Calculated properties

C$_{18}$H$_{15}$BrF$_3$NO (P1, no. 1) | rVV10 (remark: doubtful: the cell isn't fully relaxed) | calculated band gap 3.33 eV